First-principles data

clean (0001) surface of ruthenium, surface Ru atom (bonded to 9 Ru, and to N of the adsorbate; 0.1 Å above the adsorbate-free surface's top heavy atom) beside reacted SiH2(NMe2)2 (split into C4H13N2Si (on Ru) and H (on Ru)), coverage 0.99 per nm² by r2SCAN on r2SCAN+rVV10 geometries (remark: other products may be lower) => Bader charge of Ru (ground state) 0.11 e, Bader charge of Ru (with the core hole, counting its charge) -0.17 e
the reaction Si3H8* → SiH3SiHSiH3* + H* on Ru/Si-terminated CsCl-type RuSi(110) by harmonic transition-state theory on rev-vdW-DF2 (remark: this method missed its lab check on barriers; a bond is so stretched that an adsorbate may be little more than its pieces; the surface itself rearranges; it probably has a faster way to split) => log10 of the backward rate constant in s⁻¹ (300 °C, per site at unit coverages) 8.4
α-cristobalite SiO2(101) with 4.9 single silanols per nm², etch step (*O)TiF3 + HF(g) → *OH + TiF4(g) (HF breaking the last Ti-O back bond; once the site has reacted with 2 HF; Ti in place of the reacting Si atom; the site also has a dative bond to *OH), 1.63 nm² cell by HSE06-D3(BJ)//r2SCAN+rVV10 (remark: r2SCAN+rVV10 missed its lab check on barriers; a higher saddle may lie on the way) => activation barrier (from the adsorbed state) 1.04 eV, transition-state energy (relative to the separated reactants) 0.51 eV, reverse barrier (from the adsorbed products) 0.63 eV
the aqueous equilibrium [La(H2O)9]³⁺ + C5H7O2⁻ ⇌ [La(C5H7O2)(H2O)7]²⁺ + 2 H2O, ligand, in any protonation state: acetylacetonate by PBE0-D3(BJ)/SMD//B3LYP-D4 with 12 explicit outer waters (remark: the same calculation in ωB97M-V/SMD missed its lab check; the method's mean absolute error on like measurements is 2.2 log units) => log10 of the binding constant at 25 °C 9.3
polar orthorhombic (Pca21) HfO2 with Er on 6.25% of the cation sites and compensating vacancies on 1.56% of the O sites, (001) film at +2% biaxial strain, one quasi-random Hf30Er2O63 cell, single domain, axis 1 the long one and 3 along the polarization as counted from fluorite by r2SCAN (remark: not checked against measurements) => elastic constant C44 84 GPa, elastic constant C55 55 GPa, elastic constant C66 97 GPa
HfO₂:Nd (Pca2₁, 18.8% cation-site substitution, 4.69% of O sites vacant for charge balance), stress-free, one quasi-random Hf26Nd6O61 cell, single domain, axis 1 the long one and 3 along the polarization as counted from fluorite by r2SCAN+rVV10 (remark: not checked against measurements; the polar phase is strongly distorted) => piezoelectric constant e33 -0.81 C/m², piezoelectric constant e31 -0.82 C/m², piezoelectric constant e32 -0.61 C/m², piezoelectric constant e15 0.12 C/m², piezoelectric constant e24 0.43 C/m²
ZrO₂:Sr (Pca2₁, 3.12% cation-site substitution, 1.56% of O sites vacant for charge balance), (001) film at 0% biaxial strain, one quasi-random Zr31SrO63 cell, uniform polarization reversal with oxygen crossing the cation planes, through Pbcm by LDA (remark: not checked against measurements) => switching barrier 132.7 meV per formula unit, energy of the reversed state relative to the start, with the dopants left in place -0.1 meV per formula unit, spontaneous polarization (half the charge switched along c) 64.6 μC/cm²
an isolated pair of neutral In and Tl atoms, lowest electronic state found, relative to the separate atoms by scalar-relativistic PBE0 (remark: not checked against measurements) => interaction energy (0.9 Å apart) 527.3 eV, interaction energy (1 Å apart) 336.9 eV, interaction energy (1.1 Å apart) 220.2 eV
the gas-phase dissociative electron attachment e⁻ + SrI2 → SrI + I⁻ by r2SCAN-D4//ωB97X-D3(BJ) (remark: not checked against measurements) => thermochemical threshold energy at 0 K 0.69 eV
sinoite (disilicon dinitride oxide), nearest-neighbor F_{O}–Vac_{Si} pair, charge -2, spin 1/2, about C1 symmetry, nucleus: N with 2 Si at 1.68 Å, with the most spin by HSE06 => principal ¹⁴N hyperfine value (smallest in size) 15.1 MHz, principal ¹⁴N hyperfine value (middle in size) 16.4 MHz, principal ¹⁴N hyperfine value (largest in size) 126 MHz, core-polarization part of the isotropic ¹⁴N hyperfine coupling -35.9 MHz
the reaction MoO(OH)N* + H* → MoON* + H2O* on Mo/N-terminated β-Mo2N(001) by r2SCAN+rVV10//rev-vdW-DF2 (remark: the same calculation in rev-vdW-DF2 missed its lab check; the saddle is only one stage's, and another may be higher; DFT didn't follow the whole path) => activation barrier from the separately adsorbed reactants 1.93 eV
Zr segregant at the Ti-terminated Cu(111)/TiN(111) coincidence interface, one solute atom per 0.66 nm², matched at 4:3 surface cells, rotated by 30°, TiN strained by -2.4% and -2.4% by RPBE (remark: the same calculation in r2SCAN missed its lab check; an idealized interface, with no sites tried inside the TiN; the conductor would break within itself first) => Rice-Wang change in the work of separation per solute atom (negative if embrittling) (solute on the TiN fracture surface) 0.75 eV
gas-phase dissociative electron attachment e⁻ + i-C4H10 → iBu + H⁻, parent molecule: isobutane by ωB97M-V//ωB97X-D3(BJ) (remark: not checked against measurements) => thermochemical threshold energy at 0 K 3.55 eV
amorphous 5:1:6 indium-gallium-zinc oxide, In atom (bonded to 5 O; to 6 O without the defect; 2.13 Å from the defect) at an O vacancy (charge 0; the missing O was bonded to 4 In; nearest metals In at 1.5 Å, In at 2.1 Å, In at 2.2 Å, In at 2.6 Å and Zn at 3.7 Å) by HSE06 on r2SCAN geometries (remark: such values missed their lab check, which had only other elements; a learned potential made the glass) => quadrupole coupling C_Q of ¹¹⁵In -195 MHz
hydroxylated (1̄11) surface of monoclinic HfO₂ with 2.3 terminal and 2.3 bridging OH groups per nm², F atom (in F5Mo; bonded to Mo, and to Hf of the surface; one of 3 alike) of the adsorbed product of the step O-H* + MoF6 → O-MoF5* + HF, coverage 0.76 per nm² by HSE06 ΔSCF on r2SCAN+rVV10 geometries (remark: not checked against measurements; the product may have lower forms) => core-level F 1s binding-energy shift (relative to F bonded to Mo in gaseous MoF6) -3.28 eV
antiparallel SnS₂/GaSe heterobilayer with AbbA AcB stacking (SnS₂ on top), sites lettered from the bottom, anions in capitals, strained to a common lattice by HSE06-D3(BJ) on r2SCAN+rVV10 geometries (remark: not checked against measurements; sensitive to the layer spacing, which this method didn't relax) => energy relative to AbbA BaC stacking 108.89 meV per unit cell